When RuO4 adsorbed on a full inhibitor layer of benzaldehyde (bound by benzaldehyde → benzaldehyde*; 2.2 per nm²) on clean (100) surface of TiN (1.78 nm² cell) is calculated with r²SCAN+rVV10, the shortest distance from the molecule's O to the surface's Ti is 1.76 Å, the height of the precursor's Ru above the undisturbed layer's top heavy atom is -1.3 Å and the net Bader charge of the adsorbed molecule is -2.00 e.